Crystal  Space group  Case  Functional  Remark  Result
Ni3Cu  I4/mmm  -3% uniaxial strain along [110]  MEAM (force field)  -  energy relative to the unstrained structure 8.079 meV/atom; axial stress under uniaxial loading (tensile positive) -8.235 GPa
Zn7S4Se3  No. 160  (0001) in-plane biaxial strain of +1.5%, no out-of-plane cell relaxation  Stillinger-Weber (force field)  -  energy relative to the unstrained structure 5.375 meV/atom; direction-averaged in-plane stress σip (positive for tension) 2.646 GPa
WSnO4  Pnna  +2.4% biaxial strain in the (010) plane, other dimensions held  DFT (r2SCAN)  -  energy relative to the unstrained structure 7.452 meV/atom; direction-averaged in-plane stress σip (positive for tension) 3.771 GPa
lead zinc bismuth chloride PbZnBiCl  No. 187  (0001)-plane biaxial strain: -1%  rev-vdW-DF2  doubtful  energy relative to the unstrained structure 2.321 meV/atom
ordered Si0.5Ge2.5N4  No. 6  sheared by +0.75% between the [010] and [001] axes  DFT (PBE)  -  energy relative to the unstrained structure 0.191 meV/atom; τ 0.521 GPa
Ta3W2Ru5 intermetallic  No. 10  (001)-plane biaxial strain: +2%  DFT (PBE)  doubtful  energy relative to the unstrained structure 13.52 meV/atom
Pb2Sn2S3Se  No. 6  sheared by +4.5% between the [010] and [100] axes  DFT (PBEsol)  -  energy relative to the unstrained structure 5.082 meV/atom; τ 1.371 GPa
magnesium metasilicate  No. 155  +2.4% [1-100] uniaxial strain, lateral dimensions fixed  MACE-MPA-0+D3(BJ) (machine-learned potential)  -  energy relative to the unstrained structure 5.554 meV/atom; axial stress under uniaxial loading (tensile positive) 8.250 GPa
SnSiO4  C2  -1.5% uniaxial strain along [010]  DFT (PBEsol)  -  energy relative to the unstrained structure 0.506 meV/atom; axial stress under uniaxial loading (tensile positive) -0.442 GPa
B2 MnAu  -  (111) in-plane biaxial strain of +3%, no out-of-plane cell relaxation  SevenNet-l3i5 (machine-learned potential)  -  energy relative to the unstrained structure 27.91 meV/atom; direction-averaged in-plane stress σip (positive for tension) 8.457 GPa
α-SnO  P4/nmm  +2.4% biaxial strain in the (001) plane  PBE+D3  -  energy relative to the unstrained structure 9.422 meV/atom; direction-averaged in-plane stress σip (positive for tension) 3.320 GPa
ordered Zr0.5Ti0.5O2  No. 31  (010)-plane biaxial strain: -1.6%  rigid-ion Morse (force field)  -  energy relative to the unstrained structure 5.397 meV/atom; direction-averaged in-plane stress σip (positive for tension) -2.842 GPa